Calculated properties

When CsPOS₂ (Immm) is calculated with diffusion Monte Carlo on cohesion (with LDA's fixed nodes, against r2SCAN+rVV10), the diffusion Monte Carlo correction to the cohesive energy is -0.13 eV per atom.